{"formula": "C₈H₁₀INO", "sg": "P1̄", "xc": "rVV10", "wavenumber of the lowest-lying optical phonon at the Brillouin zone centre (negative if imaginary) [cm^-1]": 46.32}
{"formula": "Cs2Li4ReO6", "sg": "P-3m1", "xc": "PET-OMat-S (machine-learned potential)", "wavenumber of the lowest-lying optical phonon at the Brillouin zone centre (negative if imaginary) [cm^-1]": -108.7}
{"formula": "ZrTaCrC", "sg": "P6̄m2", "xc": "PET-OMat-S (machine-learned potential)", "wavenumber of the lowest-lying optical phonon at the Brillouin zone centre (negative if imaginary) [cm^-1]": -56.89}
{"formula": "Gd₆Cu₂ZnAg₃", "sg": "I4mm", "xc": "r2SCAN", "wavenumber of the lowest-lying optical phonon at the Brillouin zone centre (negative if imaginary) [cm^-1]": 39.97}
{"formula": "LaZnAg3Si2", "sg": "Amm2", "xc": "SevenNet-l3i5 (machine-learned potential)", "wavenumber of the lowest-lying optical phonon at the Brillouin zone centre (negative if imaginary) [cm^-1]": 61.27}
{"formula": "AgHf₂N₃", "sg": "P3̄m1", "xc": "r2SCAN", "wavenumber of the lowest-lying optical phonon at the Brillouin zone centre (negative if imaginary) [cm^-1]": -54.20}
{"formula": "BeCd₃Se₂Te₂", "sg": "Pmm2", "xc": "SG4", "wavenumber of the lowest-lying optical phonon at the Brillouin zone centre (negative if imaginary) [cm^-1]": 26.27, "absorption edge at α = 10 μm⁻¹ [eV]": 2.168, "R(589 nm) [%]": 29.07, "real part of the complex refractive index at 589 nm": 3.282, "optical extinction coefficient at a wavelength of 589 nm": 0.417, "real part of the complex refractive index at 193 nm": 1.612}
{"formula": "CIN", "sg": "Pmmn", "case": "at 1.5 GPa", "xc": "optB88-vdW", "wavenumber of the lowest-lying optical phonon at the Brillouin zone centre (negative if imaginary) [cm^-1]": 58.97}
{"formula": "LaB₂C", "sg": "R3̄m", "xc": "LDA", "wavenumber of the lowest-lying optical phonon at the Brillouin zone centre (negative if imaginary) [cm^-1]": 128.1}
{"formula": "Al₂TaN₃O", "sg": "Immm", "xc": "HSE06", "wavenumber of the lowest-lying optical phonon at the Brillouin zone centre (negative if imaginary) [cm^-1]": -514.0}
{"formula": "K₂AuCuSe₂", "sg": "C2/m", "xc": "r2SCAN", "wavenumber of the lowest-lying optical phonon at the Brillouin zone centre (negative if imaginary) [cm^-1]": 24.97}
{"formula": "LiAgInTaTe₄", "sg": "P222", "xc": "PET-OMAD-S (machine-learned potential)", "wavenumber of the lowest-lying optical phonon at the Brillouin zone centre (negative if imaginary) [cm^-1]": 18.77}
{"formula": "TaCo4Ga3", "sg": "I4/mmm", "xc": "PET-OMat-S (machine-learned potential)", "wavenumber of the lowest-lying optical phonon at the Brillouin zone centre (negative if imaginary) [cm^-1]": 135.9}
{"formula": "Ba₂Co₃Sb₂O₂", "sg": "I4/mmm", "xc": "PET-OMat-S (machine-learned potential)", "remark": "doubtful: it relaxed to a cell whose proportions differ from the given one's by over 8%", "wavenumber of the lowest-lying optical phonon at the Brillouin zone centre (negative if imaginary) [cm^-1]": 68.17}
{"formula": "Li5PTe", "sg": "P4/mmm", "xc": "MACE-MPA-0 (machine-learned potential)", "wavenumber of the lowest-lying optical phonon at the Brillouin zone centre (negative if imaginary) [cm^-1]": 67.21}
{"formula": "ReMoSe4", "sg": "Cmmm", "xc": "PET-OMat-S (machine-learned potential)", "remark": "doubtful: it relaxed to a cell whose proportions differ from the given one's by over 8%", "wavenumber of the lowest-lying optical phonon at the Brillouin zone centre (negative if imaginary) [cm^-1]": 30.58}
{"formula": "Mn3Ni7", "sg": "C2/m", "xc": "MACE-MPA-0 (machine-learned potential)", "remark": "not the ground state", "wavenumber of the lowest-lying optical phonon at the Brillouin zone centre (negative if imaginary) [cm^-1]": 116.5}
{"formula": "Ir4MgZnHf2", "sg": "I4/mmm", "xc": "PET-MAD-S 1.6 (machine-learned potential)", "wavenumber of the lowest-lying optical phonon at the Brillouin zone centre (negative if imaginary) [cm^-1]": 71.17}
{"formula": "V₄MnIr₅", "sg": "P4/mmm", "xc": "MACE-MPA-0 (machine-learned potential)", "wavenumber of the lowest-lying optical phonon at the Brillouin zone centre (negative if imaginary) [cm^-1]": 45.19}
{"formula": "MgAg2HfSe4", "sg": "I-4", "xc": "PBEsol", "wavenumber of the lowest-lying optical phonon at the Brillouin zone centre (negative if imaginary) [cm^-1]": 19.77}
{"formula": "C₂H₄O₂SSe", "sg": "Pc", "xc": "rVV10", "wavenumber of the lowest-lying optical phonon at the Brillouin zone centre (negative if imaginary) [cm^-1]": 33.34}
{"formula": "ordered Cd₀.₂₅Mg₀.₅Zn₀.₂₅S", "sg": "P3m1", "xc": "PBEsol", "wavenumber of the lowest-lying optical phonon at the Brillouin zone centre (negative if imaginary) [cm^-1]": 40.38, "average high-frequency dielectric constant": 5.045, "n_avg (long-wavelength limit, mean over directions)": 2.246}
{"formula": "LaInHgTe₃", "sg": "Cmcm", "xc": "PET-OMat-S (machine-learned potential)", "wavenumber of the lowest-lying optical phonon at the Brillouin zone centre (negative if imaginary) [cm^-1]": 16.40}
{"formula": "Ti₃SiC", "sg": "Cmcm", "xc": "HSE06", "wavenumber of the lowest-lying optical phonon at the Brillouin zone centre (negative if imaginary) [cm^-1]": 181.6}